* YScCu2O4 (P-3m1): DFT-PBEsol effective mass of electrons 0.90 m0